{"compound": "AuWTi", "space_group": "P-3m1", "method": "r2SCAN", "phonon-limited basal-plane resistivity at room temperature [μΩ·cm]": 64.10, "e-ph resistivity at room temperature (I ∥ c) [μΩ·cm]": 35.72, "electron-phonon coupling strength λ": 0.624, "mean free path of electrons at room temperature [nm]": 2.920}
{"compound": "V6CN2", "space_group": "P-31m", "system": "lattice fixed to that of Ta6CN2", "method": "r2SCAN", "remark": "doubtful", "phonon-limited basal-plane resistivity at room temperature [μΩ·cm]": 185.2, "e-ph resistivity at room temperature (I ∥ c) [μΩ·cm]": 109.7, "electron-phonon coupling strength λ": 0.970, "mean free path of electrons at room temperature [nm]": 1.129}
{"compound": "AlMg2Y3", "space_group": "P4/mmm", "system": "lattice fixed to that of Y3Ag2Al", "method": "PBEsol", "phonon-limited basal-plane resistivity at room temperature [μΩ·cm]": 95.83, "e-ph resistivity at room temperature (I ∥ c) [μΩ·cm]": 86.74, "electron-phonon coupling strength λ": 0.733, "mean free path of electrons at room temperature [nm]": 2.451}
{"compound": "Zn2Au3Ta", "space_group": "P4/mmm", "system": "lattice fixed to that of TaCu3Zn2", "method": "PBEsol", "phonon-limited basal-plane resistivity at room temperature [μΩ·cm]": 5.208, "e-ph resistivity at room temperature (I ∥ c) [μΩ·cm]": 10.51, "electron-phonon coupling strength λ": 0.299, "mean free path of electrons at room temperature [nm]": 15.99}
{"compound": "InRhHf4", "space_group": "P4/mmm", "method": "r2SCAN", "phonon-limited basal-plane resistivity at room temperature [μΩ·cm]": 24.85, "e-ph resistivity at room temperature (I ∥ c) [μΩ·cm]": 103.9, "electron-phonon coupling strength λ": 0.410, "mean free path of electrons at room temperature [nm]": 5.503}
{"compound": "V2HfN3", "space_group": "P-6m2", "method": "r2SCAN", "phonon-limited basal-plane resistivity at room temperature [μΩ·cm]": 31.39, "e-ph resistivity at room temperature (I ∥ c) [μΩ·cm]": 246.8, "electron-phonon coupling strength λ": 0.328, "mean free path of electrons at room temperature [nm]": 5.133}
{"compound": "Ga6HfTi", "space_group": "P4/mmm", "method": "r2SCAN", "phonon-limited basal-plane resistivity at room temperature [μΩ·cm]": 19.71, "e-ph resistivity at room temperature (I ∥ c) [μΩ·cm]": 19.42, "electron-phonon coupling strength λ": 0.814, "mean free path of electrons at room temperature [nm]": 4.860}
{"compound": "BaMg2Cu", "space_group": "R3m", "method": "r2SCAN", "phonon-limited basal-plane resistivity at room temperature [μΩ·cm]": 23.79, "e-ph resistivity at room temperature (I ∥ c) [μΩ·cm]": 64.05, "electron-phonon coupling strength λ": 0.485, "mean free path of electrons at room temperature [nm]": 5.639}
{"compound": "NiTiSi", "space_group": "P63mc", "method": "PBEsol", "remark": "doubtful", "phonon-limited basal-plane resistivity at room temperature [μΩ·cm]": 28.80, "e-ph resistivity at room temperature (I ∥ c) [μΩ·cm]": 82.38, "electron-phonon coupling strength λ": 0.186, "mean free path of electrons at room temperature [nm]": 29.46}
{"compound": "Zn2AgAu2La", "space_group": "P-3m1", "system": "lattice fixed to that of SrAu2AgZn2", "method": "r2SCAN", "phonon-limited basal-plane resistivity at room temperature [μΩ·cm]": 30.54, "e-ph resistivity at room temperature (I ∥ c) [μΩ·cm]": 98.95, "electron-phonon coupling strength λ": 1.037, "mean free path of electrons at room temperature [nm]": 3.790}
{"compound": "Zn4ScLa", "space_group": "P6/mmm", "method": "r2SCAN", "phonon-limited basal-plane resistivity at room temperature [μΩ·cm]": 44.57, "e-ph resistivity at room temperature (I ∥ c) [μΩ·cm]": 66.63, "electron-phonon coupling strength λ": 0.532, "mean free path of electrons at room temperature [nm]": 4.141}
{"compound": "TiRuSi", "space_group": "I4mm", "method": "r2SCAN", "phonon-limited basal-plane resistivity at room temperature [μΩ·cm]": 72.85, "e-ph resistivity at room temperature (I ∥ c) [μΩ·cm]": 62.38, "electron-phonon coupling strength λ": 0.546, "mean free path of electrons at room temperature [nm]": 2.697}
{"compound": "TiTaSi", "space_group": "I4/mmm", "system": "lattice fixed to that of ZrTiSi", "method": "PBEsol", "phonon-limited basal-plane resistivity at room temperature [μΩ·cm]": 25.24, "e-ph resistivity at room temperature (I ∥ c) [μΩ·cm]": 61.53, "electron-phonon coupling strength λ": 0.427, "mean free path of electrons at room temperature [nm]": 4.717}
{"compound": "SrLa", "space_group": "P4/nmm", "system": "on the lattice of CaLa", "method": "PBEsol", "phonon-limited basal-plane resistivity at room temperature [μΩ·cm]": 61.93, "e-ph resistivity at room temperature (I ∥ c) [μΩ·cm]": 285.8, "electron-phonon coupling strength λ": 0.679, "mean free path of electrons at room temperature [nm]": 2.330}
{"compound": "MgWPd6", "space_group": "P4/mmm", "method": "r2SCAN", "phonon-limited basal-plane resistivity at room temperature [μΩ·cm]": 31.16, "e-ph resistivity at room temperature (I ∥ c) [μΩ·cm]": 73.63, "electron-phonon coupling strength λ": 0.195, "mean free path of electrons at room temperature [nm]": 11.28}
{"compound": "HfAgPtZn", "space_group": "I-4m2", "system": "on the lattice of HfRhPtZn", "method": "PBEsol", "phonon-limited basal-plane resistivity at room temperature [μΩ·cm]": 29.02, "e-ph resistivity at room temperature (I ∥ c) [μΩ·cm]": 44.68, "electron-phonon coupling strength λ": 0.437, "mean free path of electrons at room temperature [nm]": 4.965}
{"compound": "TiNbSi", "space_group": "P-62m", "method": "r2SCAN", "remark": "doubtful", "phonon-limited basal-plane resistivity at room temperature [μΩ·cm]": 93.66, "e-ph resistivity at room temperature (I ∥ c) [μΩ·cm]": 127.3, "electron-phonon coupling strength λ": 0.388, "mean free path of electrons at room temperature [nm]": 2.815}
{"compound": "Zr2CO", "space_group": "R-3m", "system": "uniaxial strain ∥ [0001]: +1%, transverse dimensions constant", "method": "PBEsol", "phonon-limited basal-plane resistivity at room temperature [μΩ·cm]": 12.06, "e-ph resistivity at room temperature (I ∥ c) [μΩ·cm]": 34.06, "electron-phonon coupling strength λ": 0.452, "mean free path of electrons at room temperature [nm]": 7.896}
{"compound": "WV2C2", "space_group": "R3m", "method": "r2SCAN", "phonon-limited basal-plane resistivity at room temperature [μΩ·cm]": 34.56, "e-ph resistivity at room temperature (I ∥ c) [μΩ·cm]": 25.56, "electron-phonon coupling strength λ": 0.889, "mean free path of electrons at room temperature [nm]": 2.554}
{"compound": "Ti6NiAs2", "space_group": "P-62m", "method": "r2SCAN", "phonon-limited basal-plane resistivity at room temperature [μΩ·cm]": 159.5, "e-ph resistivity at room temperature (I ∥ c) [μΩ·cm]": 26.71, "electron-phonon coupling strength λ": 0.495, "mean free path of electrons at room temperature [nm]": 2.689}
{"compound": "NiRuSi2", "space_group": "P4mm", "method": "r2SCAN", "phonon-limited basal-plane resistivity at room temperature [μΩ·cm]": 55.36, "e-ph resistivity at room temperature (I ∥ c) [μΩ·cm]": 39.16, "electron-phonon coupling strength λ": 0.535, "mean free path of electrons at room temperature [nm]": 8.178}
{"compound": "Ga2Pd2HfLa", "space_group": "P-3m1", "method": "r2SCAN", "phonon-limited basal-plane resistivity at room temperature [μΩ·cm]": 68.68, "e-ph resistivity at room temperature (I ∥ c) [μΩ·cm]": 152.1, "electron-phonon coupling strength λ": 1.017, "mean free path of electrons at room temperature [nm]": 2.280}
{"compound": "Sc4CS3", "space_group": "I4/mmm", "method": "r2SCAN", "phonon-limited basal-plane resistivity at room temperature [μΩ·cm]": 31.46, "e-ph resistivity at room temperature (I ∥ c) [μΩ·cm]": 46.82, "electron-phonon coupling strength λ": 0.526, "mean free path of electrons at room temperature [nm]": 4.841}
{"compound": "Al2CuPt2Ru", "space_group": "P-4m2", "method": "r2SCAN", "phonon-limited basal-plane resistivity at room temperature [μΩ·cm]": 27.84, "e-ph resistivity at room temperature (I ∥ c) [μΩ·cm]": 85.55, "electron-phonon coupling strength λ": 0.255, "mean free path of electrons at room temperature [nm]": 6.088}